DFT results

We ran r2SCAN ΔSCF on r2SCAN+rVV10 geometries on a surface In atom (bonded to 4 O; 4.3 Å below the adsorbate-free surface's top heavy atom) beside the adsorbed product of the step O-H* + O-GaMe2* → (O)2GaMe* + CH4 (earlier: GaMe3 binds at O-H and loses Me as CH4) on amorphous InGaZnO4 with 6.9 OH groups/nm² (0.86 nm⁻² coverage) (remark: its lab check passed, but had no case like this; one small patch, and a learned potential made the glass; the surface is metastable, as it has a lower form; the product may have lower forms) and found that its In 3d5/2 CLS relative to the substrate component is 0.30 eV, its In 3d5/2 initial-state shift vs. the substrate line is 0.28 eV and its final-state component of the In 3d5/2 CLS (referenced to the substrate line) is 0.02 eV.